hexagonal FeN3Sr3 in P63/m | r²SCAN+rVV10 | density of states within about 0.4 eV of the Fermi level 0.211 states/eV per atom | largest spin moment on one atom 1.781 μB
monoclinic CGe5Si2 in Cm, neutral Si_C, supercell of 32 atoms | GFN1-xTB (tight binding) | density of states within about 0.4 eV of the Fermi level 0.097 states/eV per atom